Crystal & Symmetry & Method & Remark & V/N [Å3/atom] \\
\hline
orthorhombic CoNi3Si4 & Pmc21, no. 26 & r²SCAN & - & 11.8 \\
tetragonal RhGa4Al & I4/mcm, no. 140 & HSE06 & - & 16.5 \\
NbRu5Al4 & P4/mmm & PBEsol & - & 13.7 \\
tetragonal Zr2Ti4TaMoGe4 & I4mm, no. 107 & PBEsol & - & 16.5 \\
Pt3NiAl4 & P4/mmm & PBEsol & - & 13.7 \\
monoclinic Pd5Te & C2/m, no. 12 & PET-OMat-S (machine-learned potential) & - & 16.6 \\
orthorhombic InGa4P4Sb & Imm2, no. 44 & PET-OMat-S (machine-learned potential) & - & 23.4 \\
Al2Co2Ni2CuAg & Cmmm & MACE-MPA-0 (machine-learned potential) & - & 12.4 \\
rhombohedral TaNb2Ag6 & R-3m, no. 166 & PBEsol & - & 16.7 \\
VMn2Zn & P4/mmm & SevenNet-l3i5 (machine-learned potential) & doubtful: it relaxed to a cell whose proportions differ from the given one's by over 8% & 12.4 \\
PdAu5Cu4 & Cmmm & r²SCAN & - & 14.9 \\
monoclinic Sn2WMo2S10 & Cm, no. 8 & rVV10 & - & 21.1 \\
HfMoSi4 & P4/mmm & r²SCAN & - & 14.6 \\
orthorhombic Sr3AsSb & Pmmn, no. 59 & r²SCAN & - & 35.8 \\
tetragonal V3Al & P4/mmm, no. 123 & PBEsol & - & 13.5 \\
orthorhombic SnSi2O6 & C222, no. 21 & SG4 & - & 16.3 \\
hexagonal CaPtAs & P-6m2, no. 187 & PET-MAD-S 1.6 (machine-learned potential) & - & 21.5 \\
Ag3Sc2AlO6 & C2/m & MACE-MPA-0+D3(BJ) (machine-learned potential) & - & 12.9 \\
tetragonal Be2SnGeP4 & I-4, no. 82 & SevenNet-l3i5+D3(BJ) (machine-learned potential) & - & 18.3 \\
tetragonal TiGa2Al3 & P-4m2, no. 115 & HSE06 & - & 16.8 \\
monoclinic CuF3 & C2/m, no. 12 & SevenNet-0+D3(BJ) (machine-learned potential) & - & 12.6 \\
orthorhombic Fr2Ni3Te4 & Fmmm, no. 69 & r2SCAN+rVV10 & - & 31.5 \\
monoclinic K3RbAuBr2Cl & Pm, no. 6 & r²SCAN & - & 36.4 \\
tetragonal Sc2RuCo & P4/mmm, no. 123 & PBEsol & - & 15.2 \\